At the PBEsol level, Tl3AsS3 [R3m] (-0.8% biaxial strain in the (0001) plane) shows a computed smallest direct gap of 0.710 eV.

At the MACE-MPA-0 (machine-learned potential) level, Hf2Ti2Cr3N7 [R3m] shows a bulk modulus of 233 GPa.

At the HSE06 level, Cd3HgSeS3 [P1] shows a formation energy per atom of -0.62 eV per atom.

At the r2SCAN+D3(BJ) level, monoclinic Zr2TaS5Te [Cm, no. 8] (+0.5% (001) biaxial strain) shows a maximum distance from Te to its first-shell neighbors of 2.899 angstrom and an out-of-plane strain ε⊥ for the (001) orientation of -0.287 %.

According to HSE06, monoclinic Sc4GeAsTe2 [P2/m, no. 10] has a volume of 22.9 Å³ per atom.

According to PBEsol+SOC, MoZrN2 [P-6m2] (remark: doubtful: it includes the strain energy of another functional's geometry) has a formation energy per atom of -1.03 eV per atom.

At the PET-OMat-S (machine-learned potential) level, tetragonal Ga5Bi2AsSb2 [I-4m2, no. 119] shows a bulk modulus of 41 GPa.

At the r2SCAN level, orthorhombic V2Cu [Fmmm, no. 69] (+2.4% (001) biaxial strain) shows a maximum distance from V to its first-shell neighbors of 3.246 angstrom and an out-of-plane strain ε⊥ for the (001) orientation of -2.281 %.